DFT results

Task: estimate the ωB97M-V//r2SCAN+rVV10 result for the reaction [C4H9O3P]H* + Ru(EtCp)2 → [C4H9O3P]Ru(EtCp)* + EtCpH (Ru(EtCp)2 = bis(ethylcyclopentadienyl)ruthenium) at a full inhibitor layer of butylphosphonic acid (bound by BuPO3H2 + OH* → PC4H10O3* + H2O; 5.4 per nm²) on amorphous Al2O3 with 7.2 OH per nm² (1.11 nm² cell) (remark: not checked against measurements; one patch of a glass that a learned potential made; the reference layer relaxed to a lower form; the slab has a lower form).
Answer: ΔE, separated reactants → adsorbed products 2.27 eV

Q: What does optB88-vdW//rev-vdW-DF2 give for MoOF3* dissociation to MoOF2* + F* on O/Mo(110) with 10.7 O atoms/nm² (surface cell area 1.12 nm²) (remark: this method puts whole depositions too far uphill; the layer rearranges into a higher form than its reference, and a lower one may exist; an adsorbed state may be short-lived; the layer has a lower arrangement that the search missed)?
A: The reaction energy relative to isolated adsorbed species, without coadsorbate interactions is -0.16 eV.

Q: What does r2SCAN+rVV10 give for the reaction O-H* + Ru(EtCp)(dmpd) → O-Ru(EtCp)* + Hdmpd (Ru(EtCp)(dmpd) = (2,4-dimethylpentadienyl)(ethylcyclopentadienyl)ruthenium) on methylated amorphous SiO2 (a model of SiOCH), with 2.8 Si-CH3 and 1.4 OH per nm² (1.45 nm² cell) (remark: not checked against measurements; one patch of a glass that a learned potential made; the slab may have a lower form)?
A: The ΔE, separated reactants → adsorbed products is -0.64 eV, the reaction energy to the fully separated products, referenced to the separated reactants is 1.22 eV and the by-product desorption energy is 1.86 eV.

Task: estimate the ωB97M-V//r2SCAN+rVV10 with a CCSD(T) cluster correction result for the reaction SiH2Cl* + H* → SiH2* + HCl(g) (elimination from an adsorbed fragment; the group's Cl leaves with the other site's H, and its Si atom bonds to that site) at an atom of a step's edge and the lower terrace's nearest (Si-SiH2Cl and C-H) on otherwise H-covered 4H-SiC(000-1) with bilayer steps (2.62 nm² cell) (remark: not checked against measurements).
Answer: net reaction energy to the desorbed, separated products 1.74 eV, reaction energy to the adsorbed products, before desorption 1.47 eV and product desorption energy 0.27 eV

Task: estimate the r2SCAN+rVV10 result for the reaction SiH4(g) + Cl* → SiH3* + HCl(g) (exchange with a surface group; the two bonds swap partners) at a surface Ge atom next to Ge on Cl/Si(001)-(2×1) (2.36 nm² surface cell) (remark: not checked against measurements; other bonds change too).
Answer: reaction energy with both reactants and products at infinite separation 0.20 eV and E_rxn with the gaseous product still adsorbed, relative to the separated reactants 0.31 eV

Q: What does r2SCAN+rVV10 give for the reaction Ru(tmm)(CO)3 → Ru(tmm)(CO)3* (between the inhibitors; Ru(tmm)(CO)3 = tricarbonyl(trimethylenemethane)ruthenium) at a full inhibitor layer of pivalic acid (bound by tBuCOOH → C5H9O2* + ½ H2; 3.8 per nm²), less one molecule per cell, on bare Ru(0001) (1.57 nm² cell) (remark: not checked against measurements; the inhibitors move aside, over an unknown barrier)?
A: The ΔE, separated reactants → adsorbed products is -2.75 eV.

Task: estimate the rev-vdW-DF2//r2SCAN+rVV10 result for the reaction C5H7O2* + H* → Hacac at a full inhibitor layer of acetylacetone (enol) (bound by Hacac + NH2* → C5H7O2* + NH3; 3.4 per nm²) on a-Si3N4 surface bearing 4.3 NH2 groups and 4.3 NH groups per nm² (1.16 nm² supercell) (remark: r2SCAN+rVV10 missed its lab check on layers' densities and losses; its edge-sharing tetrahedra may be unusually reactive; one patch of a glass that a learned potential made; the product isn't quite the equation's; the slab has a lower form).
Answer: ΔE_r (gaseous product desorbed) 3.38 eV

Task: estimate the r2SCAN on r2SCAN+rVV10 geometries result for the reaction Si-N + H2O → Si-OH + H-N of one molecule with one Si-N bond in Si46N32C26H28 model of a-SiCN:H at 21 at% H (single site selected for low E_TS, d(Si–N) = 1.84 Å, attacked Si bonded to 1 N + 3 C, leaving N to 3 Si, ∠Si–N–Si = 84° and 132° from this bond) (remark: the same calculation in r2SCAN+rVV10 missed its lab check on reaction energies; the glass is a bond-switching model; this glass's gap and easiest reactions may be those of defects).
Answer: energy of reaction from the separated gas molecule and glass, negative when energetically favored -1.51 eV

Task: estimate the ωB97M-V//r2SCAN+rVV10 result for the reaction Ru(EtCp)* + H2 → RuH* + EtCpH on amorphous Ta2O5 slab with a surface OH density of 4.7 nm⁻² after a single ligand exchange between Ru(EtCp)2 and O-H* giving O-Ru(EtCp)* and HEtCp (1.27 nm² supercell) (remark: not checked against measurements; one patch of a glass that a learned potential made; the slab has a lower form).
Answer: reaction energy including product desorption, relative to the separated reactants, with the surface annealed 3.77 eV

Task: estimate the rev-vdW-DF2 result for the elementary step CHCHCCHCHCHC* + * → CCHCHCHC* + C2H2* on Rh(111) (remark: not checked against measurements).
Answer: reaction energy relative to isolated adsorbed species, without coadsorbate interactions -0.01 eV

Task: estimate the r2SCAN+rVV10//rev-vdW-DF2 result for the reaction CH3CCH3* → CH3CCH2* + H* on Ni/Si-terminated NiSi(111) (remark: not checked against measurements).
Answer: reaction energy relative to isolated adsorbed species, without coadsorbate interactions -1.13 eV

Task: estimate the rev-vdW-DF2 result for SiHCl2* → SiHCl* + Cl* on Ir(111) (remark: not checked against measurements).
Answer: reaction energy relative to isolated adsorbed species, without coadsorbate interactions -0.45 eV

Task: estimate the rev-vdW-DF2 result for the reaction SiBrI2* → SiBrI* + I* on Si-terminated Mo3Si(110) (remark: not checked against measurements).
Answer: reaction energy relative to isolated adsorbed species, without coadsorbate interactions 0.07 eV

Q: What does optB88-vdW//rev-vdW-DF2 give for the reaction of adsorbed H2 with adsorbed F to give adsorbed HF and adsorbed H on the Si-terminated (10-12) surface of TaSi2 (remark: not checked against measurements)?
A: The reaction energy relative to isolated adsorbed species, without coadsorbate interactions is 0.79 eV.

Task: estimate the RPBE//rev-vdW-DF2 result for the reaction NbCp(CO)4* + H* → Nb(CO)4* + CpH* on Si-terminated NbSi2(10-12) (remark: this method puts whole depositions too far uphill; the surface itself rearranges).
Answer: reaction energy relative to isolated adsorbed species, without coadsorbate interactions -0.70 eV

Task: estimate the rev-vdW-DF2 result for the reaction Ti(CH3)(Cp)* → Ti(Cp)* + CH3* on Si-terminated C54-TiSi2(111) (remark: this method puts whole depositions too far uphill).
Answer: reaction energy relative to isolated adsorbed species, without coadsorbate interactions -1.15 eV